Simulation summary

Q: What does LDA give for monoclinic Sn2Ni3CoY4 [Cm]?
A: The N(E) within ~0.2 eV of E_F is 0.688 states/eV per atom.

Q: What does HSEsol give for orthorhombic dichromium boride (Cr2B) [Fddd]?
A: The N(E) within ~0.4 eV of E_F is 0.481 states/eV per atom.

Task: estimate the r2SCAN result for trigonal AlTa2Hf3C2 [P3m1].
Answer: volume 16.1 Å^3/atom

Q: What does PBE0 give for NaBrF6 [R-3m]?
A: The computed minimum direct band gap is 5.500 eV.